DFT results

BaMoN3 (space group C2/m)
functional: r²SCAN
remark: without LO-TO splitting
highest optical phonon frequency at Γ: 1231 cm-1

IrSi3P2 (space group No. 1)
functional: r²SCAN
vibrational frequency with the highest IR intensity: 481 cm-1
band strength A of the most intense IR absorption: 203 km/mol
IR intensity summed over all modes: 1587 km/mol
ωLO,max: 555 cm-1